Simulation summary

With r2SCAN meta-GGA, we obtain for N on O's site in amorphous Ga-Zn oxide (Ga:Zn = 1:5) (charge 0, with N bonded to Ga at 1.85 Å, Ga at 1.87 Å, Zn at 1.93 Å) (remark: a learned potential made the glass) a Bader charge of that N of -1.18 e. Calculations on the N_O defect in a-In-Ga-Zn-O with a cation ratio of In:Ga:Zn = 4:1:1 (Q = 0, N coordination: 3 × In at 2.13, 2.13, 2.14 Å) with r2SCAN meta-GGA (remark: a learned potential made the glass) yield a Bader charge of that N of -1.15 e. Calculations on the N_O defect in a-In-Ga-Zn-O with a cation ratio of In:Ga:Zn = 1:3:2 (charge q = 0, N bound to two Ga atoms at 1.87 and 1.93 Å and one Zn atom at 1.93 Å) with r2SCAN meta-GGA (remark: a learned potential made the glass) yield a Bader charge of that N of -1.20 e. Calculations on the O-site N dopant in low-density a-InGaZnO4 (5.24 g/cc) (charge 0, with N bonded to Zn at 1.94 Å, Zn at 1.96 Å, In at 2.08 Å, In at 2.15 Å) with r2SCAN meta-GGA (remark: a learned potential made the glass) yield a Bader charge of that N of -1.31 e. Calculations on the N_O defect in a-In-Ga-Zn-O with a cation ratio of In:Ga:Zn = 4:2:3 (charge 0, with N bonded to Ga at 1.86 Å, Zn at 1.96 Å, Zn at 2.00 Å, In at 2.23 Å) with r2SCAN meta-GGA (remark: a learned potential made the glass) yield a Bader charge of that N of -1.28 e. With r2SCAN meta-GGA, we obtain for the N_O defect in a-In-Ga-Zn-O with a cation ratio of In:Ga:Zn = 2:2:1 (charge q = 0, N bound to two Ga atoms at 1.90 and 1.95 Å and one In atom at 2.17 Å) (remark: a learned potential made the glass) a Bader charge of that N of -1.16 e. Calculations on N_O in amorphous In-Zn oxide (In:Zn = 1:2) (charge 0, with N bonded to Zn at 1.92 Å, Zn at 2.00 Å, Zn at 2.06 Å, Zn at 2.11 Å, Zn at 2.19 Å) with r2SCAN meta-GGA (remark: a learned potential made the glass) yield a Bader charge of that N of -1.29 e. With r2SCAN meta-GGA, we obtain for N on O's site in amorphous In-Ga-Zn oxide (In:Ga:Zn = 2:1:3) (charge 0, with N bonded to Zn at 1.92 Å, Zn at 1.99 Å, In at 2.13 Å, In at 2.36 Å) (remark: a learned potential made the glass) a Bader charge of that N of -1.21 e. With r2SCAN meta-GGA, we obtain for the N_O defect in a-In-Ga-Zn-O with a cation ratio of In:Ga:Zn = 1:2:1 (Q = 0, N coordination: 1 × Zn at 1.87 Å, 2 × Ga at 1.88, 1.91 Å) (remark: a learned potential made the glass) a Bader charge of that N of -1.16 e. Calculations on N_O in amorphous In-Ga oxide (In:Ga = 1:2) (charge q = 0, N bound to two Ga atoms at 1.89 and 1.92 Å and one In atom at 2.18 Å) with r2SCAN meta-GGA (remark: a learned potential made the glass) yield a Bader charge of that N of -1.14 e. With r2SCAN meta-GGA, we obtain for N on O's site in amorphous In-Ga oxide (In:Ga = 1:1) (charge 0, with N bonded to In at 2.08 Å, In at 2.08 Å, In at 2.11 Å) (remark: a learned potential made the glass) a Bader charge of that N of -1.10 e. Calculations on the N_O defect in a-In-Ga-Zn-O with a cation ratio of In:Ga:Zn = 3:2:1 (charge 0, with N bonded to Ga at 2.05 Å, In at 2.16 Å, In at 2.16 Å, In at 2.42 Å) with r2SCAN meta-GGA (remark: a learned potential made the glass) yield a Bader charge of that N of -1.20 e.